{"compound": "ZrMo2 Laves phase", "system": "r²SCAN geometry", "method": "r²SCAN", "⟨vF⟩ [×10⁵ m/s]": 6.35}
{"compound": "SrNi2Ge2", "space_group": "I4/mmm", "system": "r²SCAN geometry", "method": "LAK", "⟨vF⟩ [×10⁵ m/s]": 5.72}
{"compound": "La3Pt2", "space_group": "R-3", "system": "r²SCAN geometry", "method": "r²SCAN", "⟨vF⟩ [×10⁵ m/s]": 2.53}
{"compound": "Ca2Ag7", "space_group": "Cmcm", "system": "structure optimized with r2SCAN, axes chosen so that c > a > b", "method": "LAK", "⟨vF⟩ [×10⁵ m/s]": 7.52}
{"compound": "Ta2OsB2", "space_group": "P4/mnc", "system": "r²SCAN geometry", "method": "r²SCAN", "⟨vF⟩ [×10⁵ m/s]": 3.78}
{"compound": "MgNiGe", "space_group": "Pnma", "system": "structure optimized with r2SCAN, axes chosen so that c > a > b", "method": "r²SCAN", "⟨vF⟩ [×10⁵ m/s]": 6.06}
{"compound": "Ca4Ni4Ge3", "space_group": "Cmcm", "system": "relaxed using the r2SCAN functional, a the shortest axis and c the longest", "method": "r2SCAN + SOC", "⟨vF⟩ [×10⁵ m/s]": 5.08}
{"compound": "Li2AuTl", "space_group": "F-43m", "system": "r²SCAN geometry", "method": "HSE06", "remark": "the lattice has imaginary phonons at 295 K in one or more functionals", "⟨vF⟩ [×10⁵ m/s]": 12.2}
{"compound": "LaTiGe3", "space_group": "P63/mmc", "system": "r²SCAN geometry", "method": "LAK", "⟨vF⟩ [×10⁵ m/s]": 5.40}
{"compound": "LaPtGe", "space_group": "I41md", "system": "r2SCAN structure", "method": "HSE06", "⟨vF⟩ [×10⁵ m/s]": 5.14}
{"compound": "Heusler YPd2Pb", "space_group": "Fm-3m", "system": "r²SCAN geometry", "method": "r²SCAN", "remark": "the lattice has imaginary phonons at 295 K in one or more functionals", "⟨vF⟩ [×10⁵ m/s]": 6.92}
{"compound": "YNi4As2", "space_group": "P42/mnm", "system": "r2SCAN structure", "method": "LAK", "⟨vF⟩ [×10⁵ m/s]": 2.76}
{"compound": "Hf2Ni2Sn", "space_group": "P42/mnm", "system": "r2SCAN structure", "method": "LAK", "⟨vF⟩ [×10⁵ m/s]": 3.26}
{"compound": "L12 TaRh3", "space_group": "Pm-3m", "system": "r2SCAN structure", "method": "r2SCAN + SOC", "⟨vF⟩ [×10⁵ m/s]": 6.37}
{"compound": "BaCu2Ga", "space_group": "R-3m", "system": "r²SCAN geometry", "method": "PBEsol", "⟨vF⟩ [×10⁵ m/s]": 7.47}
{"compound": "Heusler Ni2ZrAl", "system": "r²SCAN geometry", "method": "r²SCAN", "remark": "the lattice has imaginary phonons at 295 K in one or more functionals", "⟨vF⟩ [×10⁵ m/s]": 3.97}
{"compound": "Sc4Rh7Ge6", "space_group": "Im-3m", "system": "r²SCAN geometry", "method": "HSE06", "⟨vF⟩ [×10⁵ m/s]": 4.26}
{"compound": "padmaite (BiPdSe)", "system": "r²SCAN geometry", "method": "PBEsol", "⟨vF⟩ [×10⁵ m/s]": 4.57}
{"compound": "Y3Tl5", "space_group": "Cmcm", "system": "r2SCAN structure, axes b < a < c", "method": "r2SCAN + SOC", "⟨vF⟩ [×10⁵ m/s]": 4.07}
{"compound": "half-Heusler MgNiSb", "system": "r²SCAN geometry", "method": "LAK", "⟨vF⟩ [×10⁵ m/s]": 7.46}
{"compound": "Pd15P2", "space_group": "R-3", "system": "r²SCAN geometry", "method": "HSE06", "⟨vF⟩ [×10⁵ m/s]": 5.81}
{"compound": "beta1-NiZn", "space_group": "P4/mmm", "system": "r²SCAN geometry", "method": "r²SCAN", "⟨vF⟩ [×10⁵ m/s]": 8.37}
{"compound": "α-ThSi2-type LaGe2", "system": "r²SCAN geometry", "method": "PBEsol", "⟨vF⟩ [×10⁵ m/s]": 6.57}
{"compound": "ThCr2Si2-type SrPd2Sb2", "space_group": "I4/mmm", "system": "r²SCAN geometry", "method": "r2SCAN + SOC", "⟨vF⟩ [×10⁵ m/s]": 8.17}